Calculated properties

r2SCAN+rVV10 predicts that a CdPbTe2(10-14) slab (R-3m, #166) has a work function of 4.59 eV.
DFT-r2SCAN gives an In2CuLi2(01-15) slab (R-3m, #166) a work function of 4.02 eV.
DFT (LDA) predicts that the (102) surface of FeB-type HfB (Pnma) has a work function of 4.31 eV.
DFT-r2SCAN predicts that an Os17Zr54(010) slab (Immm, #71) has a work function of 3.83 eV.
DFT-r2SCAN gives an orthorhombic RuScSi(201) slab a work function of 3.81 eV.
r2SCAN+rVV10 predicts that an Al9Ni2Ca3(011) slab (Immm, #71) (spin-paired calculation) has a work function of 4.01 eV.
DFT-r2SCAN predicts that an AlNi2Na(0001) slab (P63/mmc, #194) (spin-paired calculation) has a work function of 2.09 eV.
DFT-r2SCAN gives a CoFe2(131) slab (Cmcm, #63) a work function of 4.91 eV.
DFT-r2SCAN predicts that an Al2CoFe(111) slab (P4/mmm, #123) has a work function of 4.67 eV.
DFT-r2SCAN predicts that a PuNi3-type Ir3Y(10-11) slab has a work function of 3.40 eV.
DFT-r2SCAN predicts that a Cd9Pd4Y11(230) slab (Cmmm, #65) has a work function of 3.60 eV.
DFT-r2SCAN gives the (001) surface of Zr2RhAu3 (P4/mmm) a work function of 4.49 eV.
DFT-r2SCAN predicts that an InIr2B2(101) slab (I4/mmm, #139) has a work function of 4.74 eV.
DFT-r2SCAN gives an A15 HgZr3(210) slab a work function of 3.73 eV.
DFT-r2SCAN gives the (130) surface of LaPdIn2 (Cmcm) a work function of 3.52 eV.
DFT-r2SCAN gives a B2 FeTi(111) slab (spin-paired calculation) a work function of 3.71 eV.